First-principles data

DFT-PBEsol gives the (11-20) surface of Li4Ag2PbBi (R3m) (7.1 Å film) a calculated band gap of 0.00 eV.
PBE+D3(BJ) gives a two-dimensional crystal of monoclinic Mo2 S3 Te1 (Cm, monoclinic) (2-layer stack) (remark: doubtful) an ionization potential (IP) of 5.90 eV.
PBE+D3(BJ) gives Sb substituting for Te in Sn2SSe2Te (P3m1) (under -1% of biaxial strain in the (0001) plane (on the ordered crystal's own axes), 1 in 4) a unit-cell edge length a of 3.816 angstrom, a length of lattice vector c of 12.15 angstrom, an average of the 3 shortest interatomic distances from the doping site of 3.019 angstrom and a per-atom volume change ΔV/V<sub>0</sub> of -0.138 %.
DFT-PBEsol predicts that a (110) slab of indium nitride (InN) (≈8 Å thick, In → Ga substitution at the outermost In sites) has an electron work function of 5.24 eV.
DFT-r2SCAN predicts that a neutral Pb vacancy (site 1 of 2) in Pb3Ti2SnO9 (Cmm2) (30-atom cell, from the pure elements) (remark: doubtful: it includes the strain energy of another functional's geometry) has an E<sub>form</sub> of 4.84 eV.
DFT-PBEsol gives a neutral Hf antisite on the Zr site (Hf<sub>Zr</sub>) (site 1 of 2) in orthorhombic Hf1 O8 Zr3 (Pmm2, orthorhombic) (simulation box of 24 atoms) a mean radial shift ⟨Δr⟩ of the defect's first neighbours (negative if inward) of -0.016 angstrom and a max. displacement of host atoms of 0.017 angstrom.
rev-vdW-DF2 gives the neutral Pb vacancy (V<sub>Pb</sub>) in hexagonal Pb1 S2 Zn1 (P6<sub>3</sub>mc, hexagonal) (pure-element reservoirs, 32-atom supercell) an E<sub>form</sub> of 2.65 eV.
WC gives the (11-20) surface of trigonal Al2 Si2 Y1 (P-3m1, trigonal) (d<sub>slab</sub> = 10.4 Å) a density of states at the Fermi level of 0.285 states/eV per atom.
DFT-PBE gives Ga2NAs (R3m) (remark: doubtful: it includes the strain energy of another functional's geometry) a ΔH<sub>f</sub> of -0.06 eV per atom.
DFT-r2SCAN gives the (0001) surface of rhombohedral Ge1 Sn1 (R-3m, rhombohedral) (14.1-Å-thick slab passivated with hydrogen) a calculated E<sub>g</sub> (direct) of 0.236 eV.
DFT-HSE06 predicts that a (001) film of YSb (about 9 Å thick, with La for the outermost Y) (remark: doubtful: the step to a band edge, which was taken from another method's bands, may not hold here) has a calculated band gap of 0.00 eV.
DFT-PBE gives a neutral Ga antisite on the In site (Ga<sub>In</sub>) (site 2 of 2) in orthorhombic As2 Ga1 In3 P2 (Amm2, orthorhombic) (pure-element reservoirs, 32-atom supercell) (remark: doubtful: it includes the strain energy of another functional's geometry) an E<sub>form</sub> of -0.45 eV.
DFT-r2SCAN predicts that trigonal Nb1 Se3 Te1 W1 (P3m1, trigonal) (remark: doubtful: it includes the strain energy of another functional's geometry) has a ΔH<sub>f</sub> of -0.62 eV per atom.
PET-OMat-S (machine-learned potential) gives the neutral Ti vacancy (V<sub>Ti</sub>) in trigonal Al1 C1 Nb1 Ti1 (P-3m1, trigonal) (pure-element reservoirs, 32-atom supercell) an E<sub>form</sub> of 5.08 eV.
DFT-PBEsol gives BaPd2Bi2 (P4/mmm) a N(E) within ~0.4 eV of E<sub>F</sub> of 0.580 states/eV per atom.
DFT-r2SCAN predicts that a substitutional Se impurity at the P site (Se<sub>P</sub>) in tetragonal niobium phosphide (NbP) (I4<sub>1</sub>md, tetragonal) (site fraction 1/18) (remark: doubtful: it includes the strain energy of another functional's geometry) has an energy of substitution of 0.41 eV.